| Formula | Space group | System | Method | Remark | Result |
|---|---|---|---|---|---|
| hydroxylated wurtzite ZnO(0001) with a bridging OH density of 5.6 × 10¹⁴ cm⁻² | - | surface Zn atom (bonded to 4 O, and to Cl of the adsorbate; 1.0 Å below the adsorbate-free surface's top heavy atom) beside intact adsorbed BCl3, coverage 0.92 per nm² | r²SCAN ΔSCF on r²SCAN+rVV10 geometries | its lab check passed, but had no case like this; the slab has an unscreened polarization field; the slab's own field lowers the top's lines by roughly 0.2 eV against the substrate's; its calibration, in a metal, may not carry over; at best metastable, as a reacted form is lower; a bond of the surface opens | core-level Zn 2p3/2 binding energy (from the vacuum level of the adsorbate-free surface, calibrated to one measured line) 1024.13 eV |
| NH2 adsorbate on Ru(10-15) with a preadsorbed chd density of 1.2 nm⁻² | - | 1.69 nm² cell, chd: 1,3-cyclohexadiene | optB88-vdW//rev-vdW-DF2 | the same calculation in rev-vdW-DF2 missed its lab check on clean surfaces; the clean surface's cell may differ in width | change in adsorption energy from the clean surface (positive if weaker) 0.16 eV |
| Sn-segregated W(001)/TiN(001) coincidence interface | - | one solute atom per 0.80 nm², matched at 8:9 surface cells, rotated by 45°, TiN strained by -0.2% and -0.2% | RPBE | the same calculation in r2SCAN missed its lab check; an idealized interface, with no sites tried inside the TiN | Rice-Wang change in the work of separation per solute atom (negative if embrittling) (solute on the W fracture surface) -2.28 eV |
| cubic BAs | F-43m | Bi on B's site, charge 0, atom: B with 4 As at 2.04 to 2.08 Å, 3.6 Å from the defect | PBEsol ΔSCF on r²SCAN geometries | such values missed their lab check, which had only other elements; one k-point can split like atoms by about 0.3 eV | core-level B 1s binding-energy shift (relative to the perfect crystal) 0.13 eV |
| bixbyite In2O3 | Ia-3 | As on In's site, S6-symmetric In site, charge +2 | PBEsol (partly with r²SCAN force constants) + T-matrix | not checked against measurements; the defect's scattering is probably a little low; a charged defect's resonance can depend on the cell's size | lowest resonant phonon-scattering frequency (sharp or broad, from the scattering phase shifts) 3.8 THz |
| SeMoS/SMoSe bilayer of Janus MoSSe in the AbA BcB configuration | - | under a vertical pressure of 2 GPa, sites lettered from the bottom, anions in capitals | HSE06 on r²SCAN+rVV10 geometries | not checked against measurements | valence band maximum relative to the vacuum above (at Γ) -4.944 eV; share of the valence band maximum on layer 1 from the bottom 47 %; share of the valence band maximum on layer 2 from the bottom 53 %; conduction band minimum relative to the vacuum above (at K) -3.749 eV; share of the conduction band minimum on layer 1 from the bottom 100 %; share of the conduction band minimum on layer 2 from the bottom 0.00 % |
| cleavage of the Zr–O bond by HF in water for the Zr(OH)3-OZr(OH)3 cluster model of ZrO2 | - | 2 further explicit waters, etchant at 1 mol/L, a path on which the metal first binds the new group | PBE0-D3(BJ)/SMD//B3LYP-D4 | this method missed its lab check; includes the metal's uptake of water; the metal may hold too few waters; forms with a further bridge, which can be much lower, were left out | Gibbs energy of the reactant complex relative to the separated reactants (25 °C) -37.2 kJ/mol; Gibbs energy of the first transition state relative to the separated reactants (Zr-F forms, 25 °C) -16.2 kJ/mol; Gibbs energy of the first intermediate relative to the separated reactants (with the bond whole and a new group other than water on the metal, 25 °C) -78.4 kJ/mol; Gibbs energy of the second transition state relative to the separated reactants (H transfer, 25 °C) -29.3 kJ/mol; Gibbs energy of the second intermediate relative to the separated reactants (with the bond whole and a new group other than water on the metal, 25 °C) -81.1 kJ/mol; Gibbs energy of the third transition state relative to the separated reactants (Zr-O breaks, 25 °C) -37.5 kJ/mol |
| oxygen vacancy (V_O) in the vicinity of the HfO2/Ge(001) interface | - | 0.4 Å into the amorphous HfO2 from interface 1, the upper (001) face of Ge against HfO2 | HSE06 | one site in one model; one charge is only metastable; a nearby site is lower; a lower state of another sort isn't counted; includes a wider rearrangement of the stack; the carrier is trapped on other atoms nearby; a lower structure may be missing; a broken-symmetry spin state; this method missed its lab check | transition level above valence band of Ge (+2/+1) -0.10 eV |
| clean copper (111) surface | - | ordered monolayer of the carboxylic acid C8H8O2 (R-COOH → RCOO* + ½ H2, R = benzyl), 5.21 molecules per nm², 2 per cell | r²SCAN+rVV10 on rev-vdW-DF2 geometries | this kind of calculation missed its lab check; such changes were mostly too negative | change in work function on coating -0.87 eV |
| bare rutile GeO2(110) | - | ordered monolayer of the carboxylic acid C9H18O2 (R-COOH → RCOO* + H*, R = octyl, H* on a surface anion) | optB88-vdW on rev-vdW-DF2 geometries | not checked against measurements; sensitive to the slab's thickness; a small difference, which magnifies errors | reaction energy per added molecule (on going from 2.80 to 3.74 per nm², negative if favourable) -3.0 eV |
| m-zirconium dioxide | - | point defect As_O, on the O site with 4 Zr neighbours at a mean 2.21 Å, net spin 0 μB at charge +3 and 1 μB at charge +2, in a metastable form at charge +2 | r2SCAN | it has rearranged away from the named sites; one charge is never the lowest (negative U); from an extrapolated curve; such values missed their lab check | relaxation energy (charge +2, from the geometry of charge +3) 0.63 eV; Huang Rhys factor (charge +2, from the geometry of charge +3) 14 |
| LaAlO3 in non-crystalline form | - | one Ar atom, at one cell's bottleneck, in a ring of 5 Al and 5 O atoms, centred 1.63 Å from the nearest atom of the undisturbed glass, closest contact Ar to O 2.51 Å, at the transition state | r²SCAN+rVV10 | a learned potential made the glass; bonds of the glass change; one of the path's saddles is unconfirmed, so the barrier may be too low | Bader charge of Ar -0.10 e; largest displacement of an atom of the glass 1.12 Å; strain energy of the glass 1.08 eV |
| HZO (HfZrO4) | Pc | Y_Hf-Mg_Hf associate, polar orthorhombic phase, Hf and Zr in alternate (001) planes, charge -1 | r2SCAN | such values missed their lab check | initial-state O 1s binding-energy shift from the perfect crystal (one atom 1.6 Å from the defect's centre) 1.99 eV; initial-state O 1s binding-energy shift from the perfect crystal (one atom 2.0 Å from the defect's centre) -0.34 eV; initial-state O 1s binding-energy shift from the perfect crystal (one atom 2.3 Å from the defect's centre) -0.38 eV; initial-state O 1s binding-energy shift from the perfect crystal (one atom 2.5 Å from the defect's centre) -0.56 eV; initial-state O 1s binding-energy shift from the perfect crystal (one atom 2.6 Å from the defect's centre) -0.59 eV; initial-state O 1s binding-energy shift from the perfect crystal (one atom 2.7 Å from the defect's centre) -0.52 eV |
| SiO2 on polar GaN surfaces | - | O atom (bonded to 4 Ga at 1.97 to 2.19 Å; 0.2 Å from the defect's centre; 1.4 Å into the GaN from the interface at the Ga face (0001) of GaN) at an N vacancy (charge 0; spin moment 1 μB; 1.3 Å into the GaN from the interface at the Ga face (0001) of GaN) in a stack | PBEsol ΔSCF on HSE06 geometries | atoms' shifts narrowly missed their lab check; one small model of the interface; atoms move off their sites | initial-state part of the O 1s shift (relative to the same atom without the defect) 2.44 eV; final-state (screening) part of the O 1s shift (relative to the same atom without the defect) -1.21 eV |
| rock-salt magnesium oxide | - | point defect Fe_Mg, charge 0, spin 2, about C2h symmetry, nucleus: Mg with 6 O at 2.06 to 2.11 Å, 4.21 Å from the atom with the most spin, mean of 4 alike | HSE06 | the isotropic part lacks core polarization | principal ²⁵Mg hyperfine value (smallest in size) -0.37 MHz; principal ²⁵Mg hyperfine value (middle in size) -0.37 MHz; principal ²⁵Mg hyperfine value (largest in size) -0.66 MHz |
| clean β-Ga2O3(010) surface | - | Cl atom (bonded to Hf; Cl-Hf 2.36 Å) of intact adsorbed HfCl4, coverage 0.73 per nm² | PBEsol ΔSCF on r²SCAN+rVV10 geometries | not checked against measurements; the surface is metastable, as it has a lower form; at best metastable, as a reacted form is lower; a bond of the surface opens | core-level Cl 2p3/2 binding-energy shift (relative to Cl bonded to Hf in gaseous HfCl4) -2.01 eV |